First-principles data

rigid-ion Morse (force field) predicts that 2H-ScCuO2 ((0001) in-plane biaxial strain of +0.8%) has a total energy per atom referenced to zero strain of 1.343 meV per atom and an average in-plane stress (tensile positive) of 2.082 GPa.
PBE+D3 gives 3C-aluminium nitride ((110) in-plane biaxial strain of -1.6%) a total energy per atom referenced to zero strain of 7.744 meV per atom and an average in-plane stress (tensile positive) of -7.517 GPa.
PBE predicts that HgBa2Ca2Cu3O8 in P4/mmm ((001) in-plane biaxial strain of +0.5%) has a total energy per atom referenced to zero strain of 0.507 meV per atom and an average in-plane stress (tensile positive) of 1.268 GPa.
MACE-MPA-0 (machine-learned potential) predicts that rutile titanium(IV) oxide (uniaxially strained by +4.5% along [110], zero transverse strain) has a total energy per atom referenced to zero strain of 24.32 meV per atom and an applied uniaxial stress (σ > 0 for tension) of 14.95 GPa.
GFN1-xTB (tight binding) predicts that GaAlAs2 in P3m1 (+1% biaxial strain in the (0001) plane) has a total energy per atom referenced to zero strain of 1.878 meV per atom and an average in-plane stress (tensile positive) of 1.284 GPa.
PET-OMat-S (machine-learned potential) gives InAl5Sb6 in C222 (+2.4% strain applied along the [100] axis) a total energy per atom referenced to zero strain of 2.652 meV per atom and an applied uniaxial stress (σ > 0 for tension) of 1.166 GPa.
PBE predicts that ordered Mg0.5Zn0.5Se in P4/mmm (+2.25% [110]/[001] shear strain) has a total energy per atom referenced to zero strain of 1.240 meV per atom and a shear stress σs of 0.875 GPa.
PET-OMat-S (machine-learned potential) predicts that MgCoO2 in Pmmm ((100) in-plane biaxial strain of +2%) has a total energy per atom referenced to zero strain of 7.413 meV per atom and an average in-plane stress (tensile positive) of 6.034 GPa.
PET-OMat-S (machine-learned potential) gives TiNi3GeSi3 in Pm ((001) in-plane biaxial strain of +1.5%) (remark: doubtful: it relaxed to a cell whose proportions differ from the given one's by over 8%) a total energy per atom referenced to zero strain of 2.106 meV per atom and an average in-plane stress (tensile positive) of 1.558 GPa.
SevenNet-0 (machine-learned potential) gives CoNi3Al4 in Im-3m ((001) in-plane biaxial strain of -0.5%) a total energy per atom referenced to zero strain of 0.174 meV per atom and an average in-plane stress (tensile positive) of -0.463 GPa.
r²SCAN predicts that PdAuPb4 in I422 (+2.4% biaxial strain in (001), no Poisson relaxation) (remark: doubtful) has a total energy per atom referenced to zero strain of 11.99 meV per atom.
AM05 predicts that ordered Ge0.25Si0.75C in Cm (+3% [001]/[010] shear strain) has a total energy per atom referenced to zero strain of 5.550 meV per atom and a shear stress σs of 5.505 GPa.
PBEsol gives hcp lanthanum metal in P63/mmc (+2.4% strain applied along the [11-20] axis) (remark: doubtful) a total energy per atom referenced to zero strain of 1.850 meV per atom.
LDA gives ordered Hg0.5Zn0.5S0.5Se0.5 in R3m (+3% biaxial strain in (0001), no Poisson relaxation) a total energy per atom referenced to zero strain of 16.94 meV per atom and an average in-plane stress (tensile positive) of 3.680 GPa.
PW91 gives TiPtSi in F-43m ((001) in-plane biaxial strain of -2.4%) a total energy per atom referenced to zero strain of 12.82 meV per atom and an average in-plane stress (tensile positive) of -4.809 GPa.
PBEsol gives ordered Ta0.5Nb0.5P in Imm2 ((001) in-plane biaxial strain of +1.5%) a total energy per atom referenced to zero strain of 7.840 meV per atom and an average in-plane stress (tensile positive) of 5.537 GPa.
PET-MAD-S 1.6 (machine-learned potential) gives Cu2InGaSe4 in I-4 (+1% biaxial strain in the (001) plane) a total energy per atom referenced to zero strain of 0.898 meV per atom and an average in-plane stress (tensile positive) of 0.612 GPa.
PBE gives ZnV2O6 in C2/m (+1.6% biaxial strain in the (100) plane) (remark: doubtful: this method may have relaxed the cell to another structure than the given one) a total energy per atom referenced to zero strain of 3.797 meV per atom and an average in-plane stress (tensile positive) of 3.020 GPa.
PBE gives AgInAsCl in I212121 ((001) in-plane biaxial strain of +1%) a total energy per atom referenced to zero strain of 0.701 meV per atom and an average in-plane stress (tensile positive) of 0.430 GPa.
PBEsol predicts that a 2D sheet of MoSSe (biaxially strained in plane by -3%) has a total energy per atom referenced to zero strain of 28.52 meV per atom and an average in-plane stress (tensile positive) of -5.325 N/m.
MEAM (force field) predicts that Fe2Co3Ni2 in I4mm (+2.4% strain applied along the [110] axis) has a total energy per atom referenced to zero strain of 2.699 meV per atom and an applied uniaxial stress (σ > 0 for tension) of 3.273 GPa.
PET-OMat-S (machine-learned potential) predicts that NbWTi2O8 in Pm ((001) in-plane biaxial strain of -1.5%) has a total energy per atom referenced to zero strain of 3.794 meV per atom and an average in-plane stress (tensile positive) of -3.413 GPa.
PBE gives a 2D sheet of SnP2S6 (biaxially strained in plane by +1%) a total energy per atom referenced to zero strain of 0.854 meV per atom and an average in-plane stress (tensile positive) of 0.471 N/m.
EAM (force field) predicts that TaWMo6 in Pm ((001) in-plane biaxial strain of +1%) has a total energy per atom referenced to zero strain of 4.343 meV per atom and an average in-plane stress (tensile positive) of 4.321 GPa.
PET-MAD-S 1.6+D3(BJ) (machine-learned potential) predicts that rock salt gallium mononitride in Fm-3m (-0.8% strain applied along the [111] axis) has a total energy per atom referenced to zero strain of 1.032 meV per atom and an applied uniaxial stress (σ > 0 for tension) of -4.316 GPa.
MEAM (force field) gives MnFeNi2 in Pmmm ((100) in-plane biaxial strain of -1%) a total energy per atom referenced to zero strain of 2.195 meV per atom and an average in-plane stress (tensile positive) of -3.045 GPa.
PBE+D3(BJ) predicts that ordered In0.5Ga0.5Se0.5Te0.5 in P-3m1 ((0001) in-plane biaxial strain of +2%) has a total energy per atom referenced to zero strain of 5.051 meV per atom and an average in-plane stress (tensile positive) of 1.373 GPa.
PBEsol predicts that AuAgSn3 in C2 (uniaxially strained by +4.5% along [100], zero transverse strain) (remark: doubtful) has a total energy per atom referenced to zero strain of 11.84 meV per atom.
MACE-MPA-0 (machine-learned potential) gives Hf4Ni7Ge6 in Im-3m (uniaxially strained by +1.6% along [001], zero transverse strain) a total energy per atom referenced to zero strain of 2.966 meV per atom and an applied uniaxial stress (σ > 0 for tension) of 4.017 GPa.
SevenNet-l3i5+D3(BJ) (machine-learned potential) predicts that YSc5In2N8 in R3m (+3% uniaxial strain along [11-20]) has a total energy per atom referenced to zero strain of 9.295 meV per atom and an applied uniaxial stress (σ > 0 for tension) of 8.123 GPa.
CHGNet 0.3.0 (machine-learned potential) predicts that SnGeO4 in Cmmm (+1.5% biaxial strain in the (010) plane) has a total energy per atom referenced to zero strain of 7.668 meV per atom and an average in-plane stress (tensile positive) of 6.768 GPa.
SevenNet-l3i5 (machine-learned potential) gives ordered Zr0.75Ti0.25O2 in Amm2 (-1% strain applied along the [100] axis) a total energy per atom referenced to zero strain of 0.424 meV per atom and an applied uniaxial stress (σ > 0 for tension) of -1.184 GPa.